DFT results

formula  space group  case  functional  result
tetragonal BiIn₉Sn₂  P4/mmm, tetragonal  119Sn Mössbauer spectroscopy  r²SCAN  chemical isomer shift of tin relative to SnO₂ or CaSnO₃ 2.86 mm/s; quadrupolar splitting for Sn 0.08 mm/s
monoclinic Au₈Pd₂Sn  C2/m, monoclinic  119Sn Mössbauer spectroscopy  r²SCAN  chemical isomer shift of tin relative to SnO₂ or CaSnO₃ 2.13 mm/s; quadrupolar splitting for Sn 0.13 mm/s; electric field gradient Vzz at Sn -1.44 ×10²¹ V/m²; Sn quadrupolar asymmetry parameter ηQ 0.75
rhombohedral Ba₂Rh₃Sn  R-3m, rhombohedral  119Sn Mössbauer spectroscopy  r²SCAN  chemical isomer shift of tin relative to SnO₂ or CaSnO₃ 1.65 mm/s; quadrupolar splitting for Sn 0.98 mm/s; electric field gradient Vzz at Sn -11.8 ×10²¹ V/m²; Sn quadrupolar asymmetry parameter ηQ 0.00
orthorhombic S₂SnY₄  Cmcm, orthorhombic  119Sn Mössbauer spectroscopy  r2SCAN+rVV10  chemical isomer shift of tin relative to SnO₂ or CaSnO₃ 1.80 mm/s; quadrupolar splitting for Sn 1.10 mm/s; electric field gradient Vzz at Sn -12.7 ×10²¹ V/m²; Sn quadrupolar asymmetry parameter ηQ 0.50
hexagonal Au₆Ba₂Sn₃  P-62m, hexagonal  119Sn Mössbauer spectroscopy  r²SCAN  chemical isomer shift of tin relative to SnO₂ or CaSnO₃ 1.89 mm/s; quadrupolar splitting for Sn 0.48 mm/s; electric field gradient Vzz at Sn -5.39 ×10²¹ V/m²; Sn quadrupolar asymmetry parameter ηQ 0.67
orthorhombic Mg₁₄NbSn  Amm2, orthorhombic  119Sn Mössbauer spectroscopy  r²SCAN  chemical isomer shift of tin relative to SnO₂ or CaSnO₃ 2.00 mm/s; quadrupolar splitting for Sn 1.18 mm/s; electric field gradient Vzz at Sn -13.8 ×10²¹ V/m²; Sn quadrupolar asymmetry parameter ηQ 0.42
AlSnS2  R-3m  119Sn Mössbauer spectrum  r²SCAN  chemical isomer shift of tin relative to SnO₂ or CaSnO₃ 3.00 mm/s; quadrupolar splitting for Sn -0.34 mm/s; electric field gradient Vzz at Sn 4.16 ×10²¹ V/m²; Sn quadrupolar asymmetry parameter ηQ 0.00
stannite-type copper cadmium tin selenide  -  119Sn Mössbauer spectroscopy  r²SCAN  chemical isomer shift of tin relative to SnO₂ or CaSnO₃ 1.90 mm/s; quadrupolar splitting for Sn 0.09 mm/s; electric field gradient Vzz at Sn -1.11 ×10²¹ V/m²; Sn quadrupolar asymmetry parameter ηQ 0.00
rhombohedral O₁₂P₃SnTi₂  R-3c, rhombohedral  119Sn Mössbauer spectroscopy  r²SCAN  chemical isomer shift of tin relative to SnO₂ or CaSnO₃ 4.52 mm/s; quadrupolar splitting for Sn 0.76 mm/s; electric field gradient Vzz at Sn -9.13 ×10²¹ V/m²; Sn quadrupolar asymmetry parameter ηQ 0.00
monoclinic AsRh₂Sn  P2₁/c, monoclinic  119Sn Mössbauer spectroscopy  r²SCAN  chemical isomer shift of tin relative to SnO₂ or CaSnO₃ 1.73 mm/s; quadrupolar splitting for Sn -1.07 mm/s; electric field gradient Vzz at Sn 11.9 ×10²¹ V/m²; Sn quadrupolar asymmetry parameter ηQ 0.74
orthorhombic ClCs₂I₃Sn  Immm, orthorhombic  119Sn Mössbauer spectroscopy  r2SCAN+rVV10  chemical isomer shift of tin relative to SnO₂ or CaSnO₃ 4.02 mm/s; quadrupolar splitting for Sn -0.37 mm/s; electric field gradient Vzz at Sn 4.06 ×10²¹ V/m²; Sn quadrupolar asymmetry parameter ηQ 0.81
tetragonal Ba₂Ge₄SnZn₃  P-4m2, tetragonal  119Sn Mössbauer spectroscopy  r²SCAN  chemical isomer shift of tin relative to SnO₂ or CaSnO₃ 2.37 mm/s; quadrupolar splitting for Sn 1.17 mm/s; electric field gradient Vzz at Sn -14.1 ×10²¹ V/m²; Sn quadrupolar asymmetry parameter ηQ 0.00
orthorhombic Na₂S₆Sn₂Zn  Fdd2, orthorhombic  119Sn Mössbauer spectroscopy  r2SCAN+rVV10  chemical isomer shift of tin relative to SnO₂ or CaSnO₃ 1.33 mm/s; quadrupolar splitting for Sn -0.73 mm/s; electric field gradient Vzz at Sn 8.09 ×10²¹ V/m²; Sn quadrupolar asymmetry parameter ηQ 0.75
monoclinic I₈PuSn₂Tl  P2/m, monoclinic  119Sn Mössbauer spectroscopy  r²SCAN  chemical isomer shift of tin relative to SnO₂ or CaSnO₃ 4.01 mm/s; quadrupolar splitting for Sn 0.26 mm/s; electric field gradient Vzz at Sn -3.03 ×10²¹ V/m²; Sn quadrupolar asymmetry parameter ηQ 0.47
tetragonal NbSn₂Ti₅  P-4m2, tetragonal  119Sn Mössbauer spectroscopy  r²SCAN  chemical isomer shift of tin relative to SnO₂ or CaSnO₃ 1.48 mm/s; quadrupolar splitting for Sn 0.16 mm/s; electric field gradient Vzz at Sn -1.78 ×10²¹ V/m²; Sn quadrupolar asymmetry parameter ηQ 0.57
rhombohedral Cl₂Hg₂Sn  R-3m, rhombohedral  119Sn Mössbauer spectroscopy  r2SCAN+rVV10  chemical isomer shift of tin relative to SnO₂ or CaSnO₃ 4.39 mm/s; quadrupolar splitting for Sn -0.27 mm/s; electric field gradient Vzz at Sn 3.26 ×10²¹ V/m²; Sn quadrupolar asymmetry parameter ηQ 0.00